{"compound": "amorphous SiO₂ film surface with an areal OH density of 4.1/nm²", "system": "reaction O-H* + MoOCl4 → O-MoOCl3* + HCl at a full inhibitor layer of trimethoxy(propyl)silane (bound by Si(nPr)(OMe)3 + H* → SiC5H13O2* + CH4O; 2.8 per nm²), slab cell with a surface area of 1.45 nm²", "method": "r2SCAN+rVV10", "remark": "not checked against measurements; one patch of a glass that a learned potential made; the slab has a lower form", "apparent activation energy relative to the separated reactants [eV]": 2.42, "ΔE‡ (from the adsorbed state) [eV]": 2.95, "inhibitor-induced shift in transition-state energy (inhibited minus uninhibited surface, each at its best site) [eV]": 2.86, "E(adsorbed products) − E(separated reactants) [eV]": 2.00, "overall energy change of reaction from isolated reactants to isolated products [eV]": 1.21}